First-principles data

Crystal, System, Functional, Remark, Result
Heusler AgAuZn₂, "(111) top surface, current in that plane and perpendicular to [10-1], single crystal with fully diffuse surfaces", r2SCAN + a Boltzmann size-effect model, not checked against measurements; its bulk resistivity comes from a calculation that missed its lab check, square-wire resistivity at 295 K and 5 nm linewidth 22.1 μΩ cm; square-wire resistivity at 295 K and 10 nm linewidth 14.3 μΩ cm; square-wire resistivity at 295 K and 20 nm linewidth 10.3 μΩ cm
Al₀.₂₅Ga₀.₇₅N capped with SiO₂ on its polar surfaces, N atom (bonded to 2 Al at 1.85 to 1.87 Å and 2 Ga at 1.91 to 1.98 Å; 0.9 Å into the Al0.25Ga0.75N from the interface at the N face (000-1) of Al0.25Ga0.75N) in a stack, HSE06 ΔSCF, atoms' shifts narrowly missed their lab check; one small model of the interface, "N 1s core-electron binding energy shift (ΔCEBE), with the Al₀.₂₅Ga₀.₇₅N interior average set to zero -0.23 eV"
Al(N(CH3)3) adsorbed on Al-terminated Al3Ti(110), -, optB88-vdW//rev-vdW-DF2, the same calculation in rev-vdW-DF2 missed its lab check, "E_form using solid Al and CH₄, NH₃ and H₂ gases as references 1.70 eV"
+2 charged peroxide defect (self-trapped holes) in amorphous indium gallium zinc oxide (In:Ga:Zn = 5:1:3), "charge +2, as a peroxide ion, with O bonded to Ga at 1.93 Å, Zn at 2.18 Å, and O bonded to Zn at 2.04 Å, Zn at 2.07 Å, Zn at 2.26 Å", r2SCAN, a learned potential made the glass, "oxygen–oxygen bond length 1.507 angstrom; highest local vibrational mode frequency of the defect (harmonic, frozen host) 814 cm-1; avg. Bader charge per atom of that O -0.71 e"
gas-phase H-atom attack on Cu(dmap)2 that leaves Cu(CH₃N(CH₃)CHCH(CH₃)O)(dmap) and releases H₂, dmap: 1-dimethylamino-2-propoxide, ωB97X-D3(BJ), -, "C–H bond distance (reacting bond, first reactant) 1.10 angstrom; Mayer bond order (MBO) of the reactive C–H bond in the first reactant 0.90; first reactant's Hirshfeld charge on copper 0.57 e; Hirshfeld atomic charge of the carbon at the reaction centre in the first reactant -0.04 e"
CH₃CH₂I* → CH₃CHI* + H* on Ir(111), -, RPBE//rev-vdW-DF2, a reactant or product has no intact minimum, energy barrier for the surface reaction from the adsorbed initial state 0.98 eV; transition-state energy relative to the gas-phase reactant 0.83 eV
CH₂N* → HCN* + H* on Cu(111), -, rev-vdW-DF2, this method missed its lab check, energy barrier for the surface reaction from the adsorbed initial state 1.21 eV
tetragonal-phase (P4mm) PbTiO₃(001) with SrO-terminated SrRuO₃(001) top and bottom contacts shorted together, "17 cation planes thick, ending in TiO2, cubic perovskite SrRuO3 strained to fit the film, abrupt single-domain model, with Sn in place of all the outermost cations at its top interface, at the top electrode", r2SCAN+rVV10, "this method missed its lab check; sensitive to spin; a band edge is near the Fermi level in r2SCAN+rVV10, so carriers may spill into the film; carriers spilled into the film in r2SCAN+rVV10, so barriers and fields reflect a pinned band edge, not the interface; includes any change in the interface's bonding", "change in electron Schottky barrier height on polarization reversal (P away from minus toward the electrode) 1.22 eV; change in electron Schottky barrier height on polarization reversal, scaled to a thick film (P away from minus toward the electrode) 2.52 eV; effective screening length of the metal–ferroelectric interface 0.122 angstrom"
amorphous GaZnO_x (Ga/Zn = 1/5), "Zn atom (neighbours O at 1.78, 1.81 and 2.46 Å; nearest metal Zn at 2.83 Å; 2.32 Å from the defect) at an O vacancy (charge +1; the missing O was bonded to 1 Ga and 2 Zn; nearest metals Ga at 1.7 Å, Zn at 1.9 Å, Zn at 2.3 Å, Zn at 3.3 Å and Zn at 3.6 Å)", HSE06 on r2SCAN geometries, a learned potential made the glass; the structure isn't a minimum in HSE06; this form is never the stable one in HSE06, s contribution to the local spin moment in the PAW sphere -0.003 electrons; α minus β p-electron population in the atom's PAW sphere 0.002 electrons; d-orbital spin population in the atom's PAW sphere 0.010 electrons
the reaction HCHO* → CH2* + O* on Si-terminated ZrSi2(021) (axes c < a < b), -, r2SCAN+rVV10//rev-vdW-DF2, not checked against measurements, "reaction energy E_rxn, non-interacting separate adsorbates -1.53 eV"
process NHBr₂(g) + e⁻ → NBr₂(g) + H⁺(g) + 2e⁻, -, ωB97M-V//ωB97X-D3(BJ), not checked against measurements, thermochemical reaction threshold ΔE(0 K) 16.98 eV
"Cu₂O(100) surface bearing 5.6 bridging OH groups per nm², representing the native oxide of copper", "inhibitor layer of acetic acid (bound by AcOH + OH* → C2H3O2* + H2O), 1.43 nm² cell", HSE06-D3(BJ)//r2SCAN+rVV10, r2SCAN+rVV10 missed its lab check on layers' densities and losses, reaction energy per molecule for raising the grafting density from 4.2 to 4.9 nm⁻² -0.21 eV; reaction energy per molecule for raising the grafting density from 4.9 to 5.6 nm⁻² -0.07 eV